We ran r2SCAN meta-GGA on Cu2ZnSiTeSe3 (P1) and found that its D_calc is 5.41 g/cm³, its decomposition energy ΔEd (compound minus competing phases) is 25 meV/atom and its cohesion energy is 3.39 eV per atom. We ran r²SCAN+rVV10 on BaSnF₄ (No. 129) and found that its D_calc is 5.47 g/cm³, its decomposition energy ΔEd (compound minus competing phases) is -39 meV/atom and its cohesion energy is 4.90 eV per atom. In the lab, it shows a density of 5.15 g/cm³ (tetragonal, X-ray density). When Ca₂AuN (No. 63) is calculated with r2SCAN meta-GGA, the D_calc is 6.16 g/cm³, the decomposition energy ΔEd (compound minus competing phases) is -39 meV/atom, the cohesion energy is 4.02 eV per atom and the electronic density of states at the Fermi level N(EF) is 0.07 per eV per atom. We ran r²SCAN+U on Ruddlesden–Popper Sr₃Ti₂O₇ (No. 139) and found that its D_calc is 5.03 g/cm³ and its decomposition energy ΔEd (compound minus competing phases) is -2 meV/atom.